Simulation summary

1. CsFeMoO₅ (#62): r²SCAN+U average volume per atom 21.2 A^3/atom
2. LiCuFeAlO₄ (#156): r²SCAN+U average volume per atom 9.6 A^3/atom
3. IrCuSi2 (P-3m1): r2SCAN meta-GGA average volume per atom 14.2 A^3/atom
4. CaMgBe₄P₄ (#10): r2SCAN meta-GGA average volume per atom 15.2 A^3/atom